DFT results

Formula & Symmetry & System & Functional & Remark & Isotropic ²⁷Al hyperfine coupling a [MHz] & Axial ²⁷Al hyperfine coupling b (A∥ = a + 2b) [MHz] \\
\hline
alpha-Al2O3 & R-3c & F on O's site next to La on Al's site, charge 0, spin 1/2, about C1 symmetry, nucleus: Al with 5 O at 1.81 to 2.03 Å, with the most spin & HSE06 & this charge is never the stable one; the isotropic part lacks core polarization & 682 & 30.9 \\